DFT results

When one impact of a neutral 25 eV Ar atom on free sheet of graphene (incident along the normal, on a line that passes 1.10 Å from C at the top and 1.11 Å from C at the top, slab at 0 K, at the moment of the greatest force on the projectile) is calculated with RPBE on r2SCAN geometries (remark: not checked against measurements; one trajectory, not a mean), the potential energy change ΔE$_{pot}$ from the resting slab and far-off projectile is 14.06 eV.
When one impact of a neutral 6.8 eV Xe atom on bare Pt(111) surface (30° off-normal incidence, aimed along a line 1.38 Å from one top-layer Pt atom and 1.69 Å from another, substrate temperature 0 K, at the instant of maximum force on the projectile) is calculated with r2SCAN+rVV10 on r2SCAN geometries (remark: not checked against measurements; one trajectory, not a mean), the potential energy change ΔE$_{pot}$ from the resting slab and far-off projectile is 3.50 eV.
When one impact of a neutral 25 eV Ar atom on bare W(110) surface (incident along the normal, aimed at a point 0.1 Å from the middle of the widest gap between the top atoms, on a line that passes 1.57 Å from W at the top and 1.73 Å from W at the top, slab at 0 K, at the moment of the greatest force on the projectile) is calculated with r²SCAN (remark: not checked against measurements; one trajectory, not a mean), the potential energy change ΔE$_{pot}$ from the resting slab and far-off projectile is 15.31 eV.
We ran RPBE on r2SCAN geometries on one impact of a neutral 25 eV Ar atom on chlorinated monoclinic HfO2(-111), with 2.3 terminal Cl and 6.9 bridging Cl per nm² (incident along the normal, aimed at a point 0.1 Å from the highest atom, which is Cl, on a line that passes 0.07 Å from Cl 2.1 Å above the top and 0.70 Å from Hf 0.2 Å below the top, slab at 0 K, at the moment of the greatest force on the projectile) (remark: not checked against measurements; one trajectory, not a mean) and found that its potential energy change ΔE$_{pot}$ from the resting slab and far-off projectile is 12.92 eV.
When one impact of a neutral 35 eV Ar atom on Si(100)-(2×1) surface with all dimers doubly occupied by Br (one per dimer atom) (incident along the normal, aimed at a point 0.1 Å from the middle of the widest gap between the top atoms, on a line that passes 1.90 Å from Si 1.2 Å below the top and 0.15 Å from Si 2.5 Å below the top, slab at 0 K, at the moment of the greatest force on the projectile) is calculated with r2SCAN+rVV10 on r2SCAN geometries (remark: not checked against measurements; one trajectory, not a mean), the potential energy change ΔE$_{pot}$ from the resting slab and far-off projectile is 17.88 eV.
When one impact of a neutral 25 eV Ar atom on amorphous SiO2 with 4.1 Si-CH3 per nm² (incident along the normal, aimed at a point 0.1 Å from the highest Si atom, on a line that passes 1.28 Å from H 1.7 Å above the top and 1.40 Å from C 0.8 Å above the top, slab at 0 K, at the moment of the greatest force on the projectile) is calculated with r2SCAN+rVV10 on r2SCAN geometries (remark: not checked against measurements; one trajectory, not a mean; a learned potential made the glass), the potential energy change ΔE$_{pot}$ from the resting slab and far-off projectile is 13.00 eV.
When one impact of a neutral 25 eV He atom on monolayer of MoS2 (incident along the normal, aimed at a point 0.1 Å from the highest Mo atom, on a line that passes 1.77 Å from S at the top and 1.80 Å from S at the top, slab at 0 K, at the moment of the greatest force on the projectile) is calculated with r²SCAN (remark: not checked against measurements; one trajectory, not a mean), the potential energy change ΔE$_{pot}$ from the resting slab and far-off projectile is 24.01 eV.